Simulation summary

1. HgZn3Se2Te2 (P3m1), Bi substituting for Se (next to 4 Zn), 1 in 8: DFT (PBEsol) (remark: doubtful) cell spin magnetic moment 0.455 μB, maximum site-projected spin moment 0.056 μB